DFT results

crystal & symmetry & functional & DOS at the Fermi level [per eV per atom] \\
\hline
lanthanum palladium germanide (La4PdGe3) & Pmm2, No. 25 & r2SCAN & 0.67 \\
magnesium aluminum silicide (Mg2Al3Si2) & C2/m, No. 12 & r2SCAN & 0.30 \\